Formula  System  Functional  Remark  Result
reaction NH2* + O* → NH* + OH* on Si-terminated tetragonal MoSi2(112)  -  r2SCAN+rVV10//rev-vdW-DF2  not checked against measurements  ΔE_rxn (species adsorbed separately) -0.07 eV
OH-terminated amorphous HfO2 (6.7 OH nm⁻²)  tetrakis(dimethylamido)hafnium adsorbed on a full inhibitor layer of trimethoxy(propyl)silane (bound by Si(nPr)(OMe)3 + H* → SiC5H13O2* + CH4O; 2.5 per nm²), surface cell area 1.19 nm²  transition-state theory on r2SCAN+rVV10  not checked against measurements; one patch of a glass that a learned potential made; with estimated vibrations  log10 of the rate coefficient for molecular desorption in s⁻¹ at 150 °C 12.2
pair of neutral Mo and Ta atoms in vacuum  screened-to-unscreened ratio of the internuclear potential, for the lowest state found  scalar-relativistic r2SCAN  not checked against measurements  φ(r = 0.8 Å) 0.0109; φ(r = 0.9 Å) 0.00725; φ(r = 1 Å) 0.00477
amorphous oxide of In and Ga in the atomic ratio 1:2  In atom (bonded to 5 O and 1 H; to 6 O without the defect; 2.08 Å from the defect) at an O vacancy holding two H (charge +2; as one H on metal and a hydroxyl; the missing O was bonded to 1 In and 2 Ga; nearest metals Ga at 1.8 Å, In at 2.1 Å, Ga at 2.2 Å, In at 3.3 Å and Ga at 3.6 Å)  HSE06 on r2SCAN geometries  such values missed their lab check, which had only other elements; a learned potential made the glass; the structure isn't a minimum in HSE06  C_Q (e²qQ/h) of ¹¹⁵In 396 MHz
pair of neutral Si and As atoms in vacuum  lowest state identified, atoms colliding head-on, vs. initial relative kinetic energy  scalar-relativistic LDA  not checked against measurements  classical turning point at 1000 eV 0.4857 Å; classical turning point at 3000 eV 0.3211 Å
amorphous InGaZnO_x (In/Ga/Zn molar ratio 1/2/1)  Zn atom (bonded to 3 O; to 5 O without the defect; 2.46 Å from the defect) at an O vacancy (charge 0; the missing O was bonded to 1 In, 2 Ga and 1 Zn; nearest metals In at 1.4 Å, Ga at 1.8 Å, Zn at 2.5 Å, Ga at 2.5 Å and Ga at 3.5 Å)  DFT (r2SCAN)  not checked against measurements; a learned potential made the glass; with the core hole its sign may differ  ΔEB(Zn 1s, initial state) with respect to the pristine-film Zn average 0.73 eV; initial-state contribution to the Zn 1s binding energy shift, referenced to the same atom with no defect present 0.85 eV
one O2 molecule on free-standing monolayer h-BN with a six-atom hole (one ring) whose 6 rim atoms each carry one H  at the transition state for passing through  r2SCAN+rVV10  the molecule can also react with the sheet  largest harmonic wavenumber from the guest-only partial Hessian (sheet frozen) 1570 cm-1; wavenumber of the guest's 2nd highest vibration in the harmonic approximation (sheet immobilised) 193 cm-1; harmonic frequency of the adsorbate's 3rd highest mode (substrate held fixed) 178 cm-1; harmonic wavenumber of guest mode 4 in descending order of frequency (sheet held fixed) 157 cm-1; harmonic wavenumber of guest mode 5 in descending order of frequency (sheet held fixed) 134 cm-1; imaginary frequency νi of the reaction-coordinate mode (fixed membrane) 106 cm-1
SnO2 (P42/mnm) with Bi on 6.25% of the Sn sites (1.7×10²¹ cm⁻³)  periodic array of neutral dopants, at the undoped r2SCAN lattice, no spin-orbit coupling  TASK on r2SCAN geometries  not checked against measurements; its carriers are neither clearly free nor bound  theoretical mean energy of the minority-spin Bi s level in the gap (above the valence band edge) 2.21 eV; theoretical bottom of the minority-spin Bi s level in the gap (above the valence band edge) 1.66 eV; theoretical top of the minority-spin Bi s level in the gap (above the valence band edge) 2.35 eV; filling of the minority-spin Bi s level in the gap 1.0 %; share on Bi of the minority-spin Bi s level in the gap 32 %
gas-phase ion-pair formation e⁻ + TaEtCl → TaCl⁻ + C2H5⁺ + e⁻  -  ωB97M-V//ωB97X-D3(BJ)  not checked against measurements; a ground state's spin is unsure  0 K thermochemical threshold energy 10.04 eV
pair of neutral Ne and Fe atoms in vacuum  lowest state identified, atoms colliding head-on, vs. initial relative kinetic energy  scalar-relativistic r2SCAN  not checked against measurements  classical turning point at 1000 eV 0.404 Å; classical turning point at 3000 eV 0.2576 Å
rearranged CBr2I2⁺ → CBr2I + I⁺ (gas phase)  -  ωB97M-V//ωB97X-D3(BJ)  not checked against measurements  D(0 K) 2.76 eV
the bcc W(110) / 7 Cl atoms per nm² / fcc Cu(111) junction  listed from the bottom up, matched at 14:18 surface cells, strained by up to 1.3%, each crystal's close-packed rows turned from the last one's by 6°  LAK + Landauer transport  the same calculation in r2SCAN missed its lab check on sharp joins of pure metals; an idealized interface  area-normalized resistance 3.39 fΩ m²; average electron reflection coefficient, incident from the bottom W 68.7 %; mean electron reflectivity seen from the upper Cu 80.3 %; Landauer conductance per unit area 0.2195 ×10¹⁵ S/m²
interstitial O at the asymmetric 52.2° grain boundary (3 -4 0)/(2 -11 10) (Σ75) in fcc Ir  site ranked 16 of 132 from the most stable by a learned potential, 0.9 solute atoms per nm²  r2SCAN + Landauer transport  this method missed its lab check on pure metals' clean boundaries  solute contribution to the specific grain boundary resistance 0.024 fΩ m²; area-normalized resistance 0.610 fΩ m²; mean electron reflectivity seen from the (3 -4 0) grain 55.6 %; mean electron reflectivity seen from the (2 -11 10) grain 54.9 %; Landauer conductance per unit area 0.9054 ×10¹⁵ S/m²
gas-phase reaction Sb(NEt2)3 + H2O → Sb(NEt2)2(OH) + HNEt2  -  r2SCAN-D4//PBE0-D3(BJ)  not checked against measurements  reaction enthalpy at 298 K -35.8 kJ mol⁻¹
α-aluminium oxide  Ga-on-Al substitution, lowest formation energy configuration for each q  hybrid DFT (HSE06)  not checked against measurements  transition level ε(1+/0) measured from the VBM 0.16 eV; pressure coefficient of the (+1/0) transition level relative to the valence band maximum -10 meV/GPa; pressure coefficient of the depth of the (+1/0) charge transition level below the conduction band edge 61 meV/GPa
a free-standing (101) film of 6 cation layers cut from tetragonal (P42/nmc) HfO2  indexed on a 3.6 × 3.6 × 5.2 Å cell, bare, doped with 2 Gd for Hf and 1 O vacancy per 45 Å² cell, dopants in the middle layers  one-shot HSE06 on r2SCAN+rVV10 orbitals and geometries  not checked against measurements; the doped film is only metastable  solution energy relative to bixbyite Gd2O3 and monoclinic HfO2 -0.250 eV per Gd